{"compound": "NiRhCo₂", "space_group": "No. 156", "method": "PBEsol", "calculated band gap [eV]": 0.00}